First-principles data

Task: estimate the the study of a defect (r²SCAN+rVV10, against HSE06's band edges) result for a cadmium-on-indium substitution in AgInMg2Te4 [I-42m].
Answer: defect formation enthalpy at mid-gap EF under the growth conditions most favourable to the defect 0.29 eV

Q: What does the study of a defect (r²SCAN+rVV10, against HSE06's band edges) give for interstitial Li in Ag2HgGeTeSe3 [Cm]?
A: The defect formation enthalpy at mid-gap EF under the growth conditions most favourable to the defect is 0.33 eV and the midgap interstitial formation energy E_form relative to the elemental phase is -1.72 eV.